{"compound": "fluorosilane (SiH3F)", "space_group": "Cmc2_1, no. 36", "method": "optB86b-vdW", "mass density [g/cm³]": 1.24, "decomposition energy ΔEd (compound minus competing phases) [meV atom⁻¹]": 47}
{"compound": "W2InC", "space_group": "P6_3/mmc, no. 194", "method": "r2SCAN meta-GGA", "magnetization M [Bohr magnetons per atom]": 0.00}
{"compound": "TlRu(SO4)2", "space_group": "C2/m", "method": "HSE06 hybrid DFT", "theoretical Eg (direct) [eV]": 2.34, "mass density [g/cm³]": 4.63}
{"compound": "CdSbO2Cl", "space_group": "P2_1/c, no. 14", "method": "r2SCAN meta-GGA", "atomic volume [A^3/atom]": 18.5}
{"compound": "NaCuNb2S4", "space_group": "R-3m, no. 166", "method": "r2SCAN meta-GGA", "atomic volume [A^3/atom]": 17.9}
{"compound": "Mg3Zr2Cl2F12", "space_group": "C2/m, no. 12", "method": "r2SCAN meta-GGA", "atomic volume [A^3/atom]": 17.1}
{"compound": "Ba4ScMo3F20", "space_group": "P-1, no. 2", "method": "r²SCAN+U", "mass density [g/cm³]": 3.85, "decomposition energy ΔEd (compound minus competing phases) [meV atom⁻¹]": 55}
{"compound": "defect chalcopyrite cadmium indium telluride", "method": "rev-vdW-DF2", "mass density [g/cm³]": 5.69, "measured": "density = 5.9 g/cm³ (defect chalcopyrite)"}